| Crystal | Space group | Functional | Result |
|---|---|---|---|
| ordered MgSe0.5Te0.5 | P4/mmm, No. 123 | vdW-DF2 | elastic Debye temperature 305.0 K |
| PdV2C | R3m, No. 160 | r²SCAN | volume 11.7 Å³ per atom |
| Bi4Pt3NiLa4 | P-43m, No. 215 | GGA-PBEsol | shear modulus (Hill average) 36.87 GPa; Young's modulus (Hill average) 96.73 GPa; highest zone-centre vibration of the computed cell 154.1 cm⁻¹; energy of mixing from LaNiBi and LaPtBi in the F-43m structure 7.798 meV/atom; Poisson's ratio (Hill average) 0.312; longitudinal speed of sound in a polycrystal 3.553 km/s |
| Mo3ZrC4 | I4/mmm, No. 139 | SevenNet-l3i5 (machine-learned potential) | formation energy -0.13 eV per atom |